Compound & Case & Method & Remark & Isotropic hyperfine parameter a for ²⁷Al [MHz] & ²⁷Al dipolar hyperfine coupling b (A_∥ = a_iso + 2b) [MHz] \\
\hline
wurtzite AlN & vacancy-zirconium pair (v_Al–Zr_Al), charge +1, spin 3/2, about Cs symmetry, nucleus: Al with 4 N at 1.87 to 1.88 Å, 1.87 Å from the atom with the most spin, mean of 2 alike & r2SCAN on HSE06 geometries & the ground state is unsure; the isotropic part lacks core polarization & -9.90 & 0.31 \\
sapphire (Al2O3) & beryllium-for-aluminum substitution, charge 0, spin 1/2, about C1 symmetry, nucleus: Al with 6 O at 1.85 to 1.96 Å, 1.9 Å from the atom with the most spin & DD-PBE0 on HSE06 geometries & the isotropic part lacks core polarization & -19.0 & 1.10 \\